Calculated properties

Formula & Space group & Method & Modulus of rigidity (G) [GPa] & E [GPa] \\
\hline
Sc3MoO6 & Ia-3 & r²SCAN+U & 78 & 205 \\
B19 WIr & Pmma, orthorhombic & r2SCAN & 195 & 496 \\
orthorhombic Sr$_2$IrO$_5$ & Pna2$_1$, orthorhombic & r2SCAN & 51 & 131 \\
tetragonal CeCoB$_4$ & I4/mmm, tetragonal & r2SCAN & 169.3 & 398 \\
GaAlO3 & Pna21 & r2SCAN & 91 & 240 \\
ZrRuO4 & P21212 & r2SCAN & 79 & 213 \\
cubic Cu$_3$Mg$_2$GaO$_8$ & P4$_3$32, cubic & r2SCAN & 71 & 188 \\
orthorhombic AgCuMn$_2$Cr$_2$O$_8$ & Imm2, orthorhombic & r²SCAN+U & 52 & 142 \\